ordered Zr$_{0.25}$Ti$_{0.75}$O$_{2}$ (P3m1, #156) was studied in LDA (remark: doubtful: it includes the strain energy of another functional's geometry), where its ΔE$_{f}$ equals -3.2 eV per atom.
HfSnS$_{3}$Se (P3m1, #156) was studied in LDA (remark: doubtful: it includes the strain energy of another functional's geometry), where its ΔE$_{f}$ equals -1.0 eV per atom.
Within r²SCAN, cubic perovskite barium metagermanate (started as C2/m) is found to have a ΔE$_{f}$ of -2.4 eV per atom.
Na$_{2}$TaNbO$_{6}$ (P4/mmm, #123) was studied in MACE-MPA-0 (machine-learned potential), where its ΔE$_{f}$ equals -2.7 eV per atom.
WTaS$_{3}$Se (P3m1, #156) was studied in GGA-PBE (remark: doubtful: it includes the strain energy of another functional's geometry), where its ΔE$_{f}$ equals -0.9 eV per atom.
Within PET-OMAD-S (machine-learned potential), a sheet of Ti2SSe3 is found to have a ΔE$_{f}$ of -1.2 eV per atom.
MoFeP (Pnma, #62) was studied in GGA-PBE, where its ΔE$_{f}$ equals -0.6 eV per atom.
Within SCAN, NaCl-type tungsten mononitride (remark: doubtful: it includes the strain energy of another functional's geometry) is found to have a ΔE$_{f}$ of 0.5 eV per atom. In the lab, WN (δ, WC-type, P-6m2) shows a formation enthalpy of -24.5 kJ/mol, or -0.127 eV/atom (298 K).
In$_{2}$AlAsSb$_{2}$ (I-4m2, #119) was studied in WC, where its ΔE$_{f}$ equals -0.1 eV per atom.
Within GGA-PBEsol, ZrWN$_{2}$ (P-6, #174) is found to have a ΔE$_{f}$ of -1.1 eV per atom.
SrPbHf$_{2}$O$_{6}$ (Pmm2, #25) was studied in GGA-PBE (remark: doubtful: it includes the strain energy of another functional's geometry), where its ΔE$_{f}$ equals -3.0 eV per atom.
Within PBEsol+D3, 2H delafossite AuAlO$_{2}$ is found to have a ΔE$_{f}$ of -2.0 eV per atom.
Within LDA, In4NPAs2 (R3m) (remark: doubtful: it includes the strain energy of another functional's geometry) is found to have a ΔE$_{f}$ of -0.1 eV per atom.
Ge2Ga2Te5 (P-3m1) was studied in r2SCAN+rVV10, where its ΔE$_{f}$ equals -0.1 eV per atom.
MgZn3O4 (Pmc21) (Pmc21 order with 33% unlike pairs) was studied in PBE+D3 (remark: doubtful: it includes the strain energy of another functional's geometry), where its ΔE$_{f}$ equals -1.8 eV per atom.
TiNbCu2 (P4mm) was studied in GGA-PBEsol, where its ΔE$_{f}$ equals 0.0 eV per atom.
Within PBE+D4, diantimony triselenide (C2/m, #12) is found to have a ΔE$_{f}$ of -0.2 eV per atom. In the lab, Sb2Se3 (orthorhombic, Pnma) shows a formation enthalpy of -127 kJ/mol.
Within LDA, Zn$_{2}$Sn$_{3}$O$_{8}$ (C2/m, #12) is found to have a ΔE$_{f}$ of -1.7 eV per atom.
BaPbZr$_{2}$O$_{6}$ (P4mm, #99) was studied in r²SCAN, where its ΔE$_{f}$ equals -3.2 eV per atom.
Mg$_{2}$Sn$_{2}$S$_{3}$Se (Pm, #6) was studied in rev-vdW-DF2 (remark: doubtful: it includes the strain energy of another functional's geometry), where its ΔE$_{f}$ equals -0.9 eV per atom.
Within r²SCAN, Ti$_{3}$VWC$_{5}$ (R3m, #160) is found to have a ΔE$_{f}$ of -0.8 eV per atom.
Hf$_{2}$Nb$_{3}$N$_{5}$ (R-3m, #166) was studied in GGA-PBE, where its ΔE$_{f}$ equals -1.3 eV per atom.
Within GGA-PBEsol, Sn$_{7}$Si$_{5}$ (C2, #5) is found to have a ΔE$_{f}$ of 0.1 eV per atom.
WSnSe2Te2 (P3m1) was studied in GGA-PBE (remark: doubtful: it includes the strain energy of another functional's geometry), where its ΔE$_{f}$ equals -0.1 eV per atom.
TiPtS4 (P2/m) was studied in revTPSS (remark: doubtful: it includes the strain energy of another functional's geometry), where its ΔE$_{f}$ equals -0.7 eV per atom.
AlWN$_{2}$ (P-6m2, #187) was studied in LDA (remark: doubtful: it includes the strain energy of another functional's geometry), where its ΔE$_{f}$ equals -0.8 eV per atom.
Pb$_{2}$SnTiSe$_{6}$ (Pmm2, #25) was studied in SevenNet-0 (machine-learned potential), where its ΔE$_{f}$ equals -0.6 eV per atom.
Sm$_{4}$NiCo$_{2}$O$_{10}$ (I4/mmm, #139) was studied in PBE+U, where its ΔE$_{f}$ equals -2.7 eV per atom.
ordered CdS$_{0.6}$Se$_{0.4}$ (R3m, #160) was studied in GGA-PBE, where its ΔE$_{f}$ equals -0.6 eV per atom.
Within GGA-PBEsol, GaAlNSb (R3m, #160) is found to have a ΔE$_{f}$ of -0.3 eV per atom.
Within r²SCAN, ordered Ta$_{0.5}$Nb$_{0.5}$N (Imm2, #44) is found to have a ΔE$_{f}$ of -1.3 eV per atom.
Within LDA, Ge$_{3}$Si$_{3}$C (Cm, #8) (remark: doubtful: it includes the strain energy of another functional's geometry) is found to have a ΔE$_{f}$ of 0.2 eV per atom.